Ga2SrO4 in P21 by HSE06 -> calculated E_g^dir 4.811 eV, harmonic average of the effective mass of holes over crystal directions 1.574 m_e, Hill-averaged shear modulus G_H 38.98 GPa, E_Hill 98.22 GPa, Poisson's ratio ν_H in the Hill approximation 0.260, longitudinal wave speed c_L in a polycrystal 5.048 km/s
stannite Cu2ZnGeSe4 in I-42m by PBEsol (remark: without LO-TO splitting) -> highest Γ-point phonon frequency 261 1/cm
PdAg5 in Cmmm, +1.6% biaxial strain in the (100) plane by EAM (force field) -> ΔE vs. the undeformed cell 2.074 meV atom⁻¹, average in-plane stress (σ_xx + σ_yy)/2 (tensile > 0) 1.178 GPa
WHfO4 in I41md by HSE06 -> formation energy -2.56 eV atom⁻¹
Ta2TiC2 in Immm by BEEF-vdW -> density of states within about 0.2 eV of the Fermi energy 0.522 states/eV per atom
TiZr2Te6 in R-3 by r²SCAN+rVV10 -> mass density 6.175 g/cc, average nearest-neighbor distance 2.822 angstrom, cell parameter a 6.801 angstrom, c 20.06 angstrom, average distance from the Zr site to its 6 nearest neighbors 2.890 angstrom
Pt2ScYMg in I-4m2 by r2SCAN (remark: without LO-TO splitting) -> highest Γ-point phonon frequency 345 1/cm
ScCsSTe in R3m by PBEsol (remark: doubtful) -> average high-frequency dielectric constant 8.024, n_∞ (orientational average) 2.833